Simulation summary

| compound | system | functional | remark | result |
|---|---|---|---|---|
| diffusion of S along the Cu(111)–Ru(0001) coincidence boundary | 13:12 interface supercell, azimuthal rotation 16.1°, misfit strain of -2.7% and -2.7% taken up by Ru | RPBE | the same calculation in r2SCAN missed its lab check; an idealized interface | migration energy of the S–vacancy pair on Cu sites along [-101] 1.05 eV; migration energy of the S–vacancy pair on Cu sites along [1-21] 1.05 eV; Em^[-101] (S interstitial/interstitialcy) 0.94 eV; Em^[1-21] (S interstitial/interstitialcy) 0.94 eV |
| sulfur diffusion along the CSL heterointerface of Cu(111) and N-terminated TaN(0001) in the WC structure | periodic interface cell with 4:3 surface cells, 30° between the lattices, TaN strain -0.6% × -0.6% | RPBE | the same calculation in r2SCAN missed its lab check; an idealized interface | migration energy of the S–vacancy pair on Cu sites along [-101] 0.64 eV; migration energy of the S–vacancy pair on Cu sites along [1-21] 0.64 eV |